Simulation summary

crystal; space group; system; theory; remark; result; observed
NiPt2Si3Ti3; #9; -; SCAN+rVV10; doubtful: it includes the strain energy of another functional's geometry; ΔEf -1.1 eV/atom; -
CuFe2Se4; #12; -; PBEsol; -; "DOS near EF (about ±0.2 eV) 0.612 states/eV per atom; spin polarization P close to the Fermi level 23.83 %; Hill shear modulus 26.11 GPa; aggregate Young's modulus Y (VRH) 71.47 GPa; maximum local spin moment 0.831 μ_B; Poisson's ratio (Voigt–Reuss–Hill average) 0.369"; -
BFe3; #121; -3.6% equibiaxial strain in (100), other strain components zero; PET-OMat-S (machine-learned potential); -; "total energy per atom referenced to zero strain 29.08 meV per atom; mean biaxial stress (tension positive) -15.72 GPa"; -
YB6; Pm-3m; -; r2SCAN; -; "DOS near EF (about ±0.4 eV) 0.121 states/eV per atom; Hill shear modulus 90.69 GPa; aggregate Young's modulus Y (VRH) 232.8 GPa; elastic modulus C11 479.6 GPa; elastic modulus C12 29.09 GPa; elastic modulus C13 28.80 GPa"; Young's modulus 383 GPa
CoPdNi; Imm2; +1.6% biaxial strain in the (001) plane, other dimensions held; EAM (force field); -; "total energy per atom referenced to zero strain 6.922 meV per atom; mean biaxial stress (tension positive) 5.343 GPa"; -
VW3Zr2; #123; -; rVV10; -; DOS near EF (about ±0.2 eV) 1.339 states/eV per atom; -
Ta3Nb2Fe; Cmmm; spins alternating (010) planes; HSE06; doubtful: it includes the strain energy of another functional's geometry; ΔE relative to the FM-initialized calculation -65.50 meV per Fe atom; -
CsCl-type BrCs; -; (110) plane strained biaxially by -1.6%; TPSS; doubtful; hole conductivity effective mass (directional harmonic mean) 1.306 m_0; -
Sr2Co3O3S2; Pbam; -; PET-OMat-S (machine-learned potential); not the ground state; min. optical phonon freq. at Γ (imag. as negative) 59.73 cm-1; -
CaMgCo4; F-43m; +1.5% uniaxial strain along [001], other dimensions held; PET-OMat-S (machine-learned potential); -; "total energy per atom referenced to zero strain 1.290 meV per atom; stress along the uniaxial loading direction (positive for tension) 1.849 GPa"; -
N2Si2Ti3V; #164; -; HSE06; -; computed band-gap energy 0.0 eV; -
Al3Co3Cu; #160; uniaxial [0001] strain of +3%; PBEsol; doubtful; net spin moment 0.3 μB per atom; -
C2H7N3O2; #2; under an applied pressure of 2 GPa; HSE06+D3(BJ); -; "computed smallest direct gap 5.133 eV; hole conductivity effective mass (directional harmonic mean) 3.037 m_0"; -
LuN2V; #194; -; r2SCAN; -; "elastic modulus C44 160.0 GPa; Poisson's ratio (Voigt–Reuss–Hill average) 0.221; longitudinal sound speed in the polycrystalline material 6.920 km s⁻¹; speed of sound (shear waves, polycrystal) 4.140 km s⁻¹; Debye temperature from elastic constants 619.9 K"; -
Sn3ZnS4; Pm-3m; -; PET-OMat-S (machine-learned potential); -; ΔEf -0.4 eV/atom; -
AlCTi2 MAX phase; #194; -; WC; -; DOS near EF (about ±0.2 eV) 0.345 states/eV per atom; -